Calculated properties

Task: estimate the rev-vdW-DF2 result for surface IrCl(CO)₃ splitting into IrCl(CO)₂ and CO, all adsorbed, on Al/Ir-terminated IrAl(110) precovered with 3.9 C₂H₅ per nm² (1.02 nm² cell).
Answer: d(Ir–C) at the transition state for the bond being cleaved 2.51 Å, imaginary frequency of the transition state (magnitude, rigid slab) 130 cm-1, q_Bader(ads) at the TS -1.22 e and zero-point energy contribution to the forward activation barrier -0.02 eV